Calculated properties

PBE+D3 run on ordered SnS0.5Se1.5 (space group P-3m1, No. 164), ordered, space group P-3m1, 25% unlike pairs (remark: doubtful: it includes the strain energy of another functional's geometry) finished: formation energy per atom = -0.3 eV/atom
HSE06@PBE run on SnGeSi4N8 (space group Pm, No. 6), -3% strain applied along the [001] axis finished: calculated minimum direct energy gap = 4.278 eV
revPBE run on Ta2VMn (space group P2/m, No. 10), under biaxial strain of -2% in the (001) plane finished: density of electronic states g(E) within roughly 0.2 eV on either side of the Fermi level = 1.000 states/eV per atom, average band velocity magnitude at E_F = 3.633 10⁵ m/s
DFT-PBE run on CuCdGe2O6 (space group R3, No. 146) finished: mass per unit volume = 6.288 g/cm3, mean nearest-neighbour distance = 1.957 Å, lattice parameter a = 5.117 Å, lattice constant c = 14.58 Å, average Cu-site bond length (6 nearest neighbors) = 2.195 Å